DFT results

We ran SevenNet-l3i5+D3(BJ) (machine-learned potential) on BiGaSb2S6 in R3m, rhombohedral (using the BiInSb2S6 cell parameters) and found that its min. optical phonon freq. at Γ (imag. as negative) is -68.22 1/cm.
When Ga6P3As2Sb in P-4m2 is calculated with DFT (PBEsol), the min. optical phonon freq. at Γ (imag. as negative) is 47.36 1/cm.
When Au3In in Pmmn (-0.75% biaxial strain in the (001) plane) is calculated with r2SCAN meta-GGA, the min. optical phonon freq. at Γ (imag. as negative) is 37.54 1/cm.
We ran r2SCAN meta-GGA on RbLiSnCl6 in P312, trigonal (P = 4 GPa) and found that its min. optical phonon freq. at Γ (imag. as negative) is 11.82 1/cm, its direction-averaged optical dielectric constant is 2.880, its direction-averaged n(0) is 1.697 and its optical anisotropy Δn (ne − no) is -0.048.